Calculated properties

Task: estimate the MACE-MPA-0+D3(BJ) (machine-learned potential) result for BiAsTe2 (space group P3m1).
Answer: B$_{0}$ 47 GPa

Q: What does PBE+D3(BJ) give for InGaSSe (space group P$\bar{6}$m2)?
A: The B$_{0}$ is 31 GPa.

Task: estimate the PBEsol result for TaNbS$_{5}$ (tantalum niobium sulfide) (space group P2/m).
Answer: B$_{0}$ 80 GPa

Task: estimate the PET-OMat-S (machine-learned potential) result for CdZn$_{2}$Te$_{3}$ (cadmium zinc telluride) (space group Cm) (Cm order with 44% unlike pairs).
Answer: B$_{0}$ 39 GPa

Q: What does PBE give for half-Heusler YNiBi?
A: The B$_{0}$ is 80 GPa.

Task: estimate the PET-OMat-S (machine-learned potential) result for intermetallic Fe$_{2}$Mn$_{3}$Ni$_{3}$ (space group Pmmm).
Answer: B$_{0}$ 104 GPa

Q: What does MACE-MPA-0 (machine-learned potential) give for Li2Y (space group Fd-3m) (on the lattice of Li2Ca)?
A: The B$_{0}$ is 12 GPa.

Q: What does MACE-MPA-0 (machine-learned potential) give for EuZn2PAs (space group P3m1)?
A: The B$_{0}$ is 62 GPa.